DFT results

compound	space group	functional	volume per atom [Å³ per atom]
trigonal Al<sub>2</sub>Bi<sub>2</sub>K<sub>2</sub>O<sub>7</sub>	P-3m1, no. 164	DFT (r2SCAN)	17.7